First-principles data

LDA predicts that InBN2 (space group P-4m2) (remark: doubtful) has a static permittivity of 16.8.

PBEsol gives zinc silicon nitride (space group P3m1, No. 156) (remark: doubtful) a static permittivity of 10.6.

PBEsol predicts that rock salt magnesium selenide has a static permittivity of 17.2.

PBEsol predicts that Cd2ZnSe3 (cadmium zinc selenide) (space group I-4m2, No. 119) (remark: doubtful) has a static permittivity of 11.8.

PBEsol predicts that ordered Hg0.5Mg0.5S (space group R3m, No. 160) (remark: doubtful) has a static permittivity of 12.4.

PBEsol gives Na2LiRh3O6 (sodium lithium rhodium oxide) (space group C2/m, No. 12) a static permittivity of 18.7.

PBEsol gives ordered In0.5Sc0.5N (space group P3m1, No. 156) a static permittivity of 13.1.

PBEsol gives TiSnS4 (space group I-4) (remark: doubtful) a static permittivity of 12.3.

PBEsol predicts that C2SiZr (space group P3m1, No. 156) (remark: doubtful) has a static permittivity of 22.4.

PBEsol gives ordered AlP0.75As0.25 (space group P-4m2, No. 115) a static permittivity of 10.8.

PBEsol predicts that YScInN3 (space group P3m1) has a static permittivity of 45.6.

PBEsol predicts that rubidium indium diselenide (space group R-3m, No. 166) (remark: doubtful) has a static permittivity of 14.5.

PBEsol gives HfSiC2 (space group P3m1) a static permittivity of 18.0.

PBEsol gives FH3Mg2 (space group Imma, No. 74) a static permittivity of 8.8.

PBEsol gives Cu2O3Si (space group Cmc2_1, No. 36) a static permittivity of 8.4.

LDA gives Ba3CdF8 (space group Pm-3m) a static permittivity of 8.6.